First-principles data

compound	symmetry	method	net magnetization [μB/atom]
orthorhombic Li2BaAs	Pmmn	r2SCAN+rVV10	0.0
tetragonal Ag16MgBe7Ge8S32	I-4	r2SCANh	0.0
hexagonal CaNi4Zn	P-6m2	r²SCAN	0.2
hexagonal Nb2GeN	P63/mmc	r²SCAN	0.0